Computed values

1. amorphous In-Ga-Zn-O (In:Ga:Zn = 1:4:1), O atom (bonded to 1 In, 2 Ga and 1 Zn; 2.73 Å from the defect) at an O vacancy (charge 0; the missing O was bonded to 1 In, 1 Ga and 1 Zn; nearest metals In at 2.3 Å, Zn at 2.3 Å, Ga at 2.6 Å, Ga at 2.6 Å and Zn at 3.2 Å): HSE06 on r²SCAN geometries (remark: such values missed their lab check; a learned potential made the glass; it may ionize in a larger cell; includes a lasting rearrangement of the glass) ¹⁷O quadrupole coupling C_Q (eQV_zz/h) -1.98 MHz
2. wurtzite ZnO (P63mc), Tc on Zn's site, charge +3, spin 1, about C3v symmetry, nucleus: Tc with 5 O at 1.83 to 2.11 Å, part of the defect and with the most spin: HSE (remark: not checked against measurements) ⁹⁹Tc quadrupole coupling χ = eQV_zz/h 47.2 MHz, EFG asymmetry parameter η 0.00
3. In substituting for Al near the a-Al2O3/a-InGa3Zn2O8 interface, within a-Al2O3, 5.2 Å beyond interface 1, first shell of 6 O: TASK (remark: one site in one model; shallow levels aren't counted; a stable charge may be missing) stable charge q between the valence and conduction band edges of a-InGa3Zn2O8 0.00 e
4. InGaZnO4 in the amorphous state, reaction Ga-O + HBr → Ga-Br + H-O of one molecule with one Ga-O bond, single site picked for low TS energy, d(Ga–O) = 1.87 Å, attacked Ga coordination 5 O, leaving O coordination 2 Ga + 1 Zn, angles to the bond at that O = 115°, 123°: PBE0-D3(BJ) on r²SCAN+rVV10 geometries (remark: the same calculation in r2SCAN+rVV10 missed its lab check on reaction energies; a learned potential made the glass; other bonds change too; the search is unsure in glasses with a metal; the molecule falls apart with no barrier; the attacked bond doesn't fully break; includes a lasting rearrangement of the glass) overall reaction energy from the free gas molecule and guest-free glass to the product (negative if downhill) -0.49 eV
5. a shorted capacitor of polar (Pca21) Hf0.5Zr0.5O2 (111) between Ir(111) electrodes, 6 cation planes thick, ordered alloy, fcc Ir strained to fit the film, abrupt single-domain model, polarization counted from cubic fluorite, with 1 O added for each outermost cation at its top interface, polarized toward the top interface, planes counted from the interface that the polarization points away from: r²SCAN+rVV10 (remark: not checked against measurements) out-of-plane component of the cation–anion relative polar displacement for cation layer 1 0.17 Å, out-of-plane component of the cation–anion relative polar displacement for cation layer 2 0.22 Å, out-of-plane component of the cation–anion relative polar displacement for cation layer 3 0.21 Å, out-of-plane component of the cation–anion relative polar displacement for cation layer 4 0.21 Å, out-of-plane component of the cation–anion relative polar displacement for cation layer 5 0.21 Å, out-of-plane component of the cation–anion relative polar displacement for cation layer 6 0.11 Å
6. bare Re(0001) substrate, ordered monolayer of the carboxylic acid C5H10O2 (R-COOH → RCOO* + ½ H2, R = butyl), Γ = 5.08 molecules nm⁻², 1/cell: BEEF-vdW on rev-vdW-DF2 geometries (remark: this kind of calculation missed its lab check; such changes were mostly too negative) work function shift ΔΦ on coating -1.71 eV
7. orthorhombic platinum silicide (Pnma), MnP structure with b < a < c, sheared on the (010) plane in the [001] direction, remaining stresses relaxed to zero: r²SCAN (remark: in r2SCAN the structure is unstable, or nearly so, even before it's strained) Cauchy shear stress τ under 1.4% shear deformation 1.32 GPa, Cauchy shear stress τ under 3.5% shear deformation 3.26 GPa, Cauchy shear stress τ under 7% shear deformation 6.21 GPa, Cauchy shear stress τ under 10.5% shear deformation 8.60 GPa, Cauchy shear stress τ under 14% shear deformation 9.92 GPa, Cauchy shear stress τ under 17.5% shear deformation 10.1 GPa
8. adsorbate-free Ta(110), Cl atom (in Cl3Ta; bonded to Ta, and to 3 Ta of the surface; one of 2 alike) of reacted TaCl5 (split into Cl3Ta (on Ta) and 2 × Cl (on Ta)), adsorbate coverage of 0.81 per nm²: PBEsol ΔSCF on r²SCAN+rVV10 geometries (remark: not checked against measurements; other products may be lower) ΔE_B(Cl 2p3/2) + Φ(adsorbate-free surface), relative to the average over 5 Cl bonded to Ta in gaseous TaCl5 -0.85 eV
9. tetragonal zirconium silicate (I41/amd), P_Si defect, spin magnetic moments of 1 and 0 μB in charge states -2 and -3, respectively, metastable in charge state -3: HSE (remark: one charge is never the lowest (negative U)) configuration-coordinate difference ΔQ between the q = -2 and q = -3 equilibrium geometries 2.52 amu^½ Å, largest shift in atomic position between the relaxed -2 and -3 charge states 0.35 Å
10. reactant complex (RC) of the protolysis GaF3(g) + CH3CH2OH(g) → Ga(CH3CH2O)F2(g) + HF(g), singlet spin state: ωB97X-D3(BJ) H–F distance (bond formed in the reaction) 2.60 Å, H-F MBO (bond formed on reaction) 0.00
11. Ir(111) surface with a (2×2) overlayer of O in fcc hollows at 0.25 ML coverage, gain peak (mostly the Ir-H stretch of IrH bonded to 9 Ir) in the infrared difference spectrum (after less before, reacting groups only, field normal to the surface, 20 cm-1 line width) of the step Pt(MeCp)Me3 → C9H15Pt* + H* (Pt(MeCp)Me3 dissociates at a C-H bond of the ring's methyl), lateral cell size 1.0 nm²: r²SCAN+rVV10 (remark: not checked against measurements; the product may have lower forms) increase in I_IR per cell, reported as one line of the same peak amplitude 1.0 km/mol
12. aqueous cleavage of the Si-O bond of Si(OSiH3)2(O⁻)-OSiH3 (a cluster model of SiO2 in an alkali) by HF2⁻, associative pathway, 3 additional explicit waters, etchant concentration 1 mol/L: ωB97M-V/SMD//B3LYP-D4 (remark: this method missed its lab check; the change with temperature is unreliable; continuum solvation is poor at so high a charge) effective activation Gibbs energy at 80 °C (maximum rise above the lowest preceding minimum, reactants included) 54.9 kJ mol⁻¹, log10 of the Eyring rate constant per bond (s⁻¹) at 80 °C and 1 M etchant 4.8
13. the gas-phase abstraction Co(tmeda)Cl2 + NH2 → Co(CH3N(CH2)CH2CH2N(CH3)CH3)Cl2 + NH3, tmeda: tetramethylethylenediamine: ωB97X-D3(BJ) bond length r(C–H) (reactant 1, reacting bond) 1.10 Å, Mayer bond order of the first reactant's reacting carbon–hydrogen bond 0.95, net charge on the Co atom in reactant 1 by Hirshfeld partitioning 0.26 e, C Hirshfeld charge (reaction site, first reactant) -0.06 e
14. reaction 3 MoO2Br2(g) + 8 CH3OH(g) → Mo(s) + 2 MoOBr3(g) + 8 HCHO(g) + 4 H2(g) + 4 H2O(g): CCSD(T) with measured sublimation enthalpies ΔH_r at 298 K 6.89 eV
15. amorphous In-Ga-Zn-O (In:Ga:Zn = 2:1:2), Zn atom (bonded to 4 O and 1 H; to 4 O without the defect; 1.83 Å from the defect) at interstitial H (charge -1; as H on metal; nearest metals Zn at 1.7 Å, Zn at 1.8 Å, In at 3.0 Å, Ga at 3.0 Å and In at 3.2 Å): r²SCAN (remark: such values missed their lab check; a learned potential made the glass; usually not the lowest form at this charge) zinc-67 quadrupolar coupling C_Q -19.1 MHz, EFG asymmetry parameter η 0.83
16. ligand redistribution IrCl(CO)3(g) + SiH(CH3)3(g) → IrH(CO)3(g) + SiCl(CH3)3(g): PBE0-D3(BJ)//ωB97X-D3(BJ) (remark: not checked against measurements) reaction enthalpy ΔH_r (298 K) -47.6 kJ mol⁻¹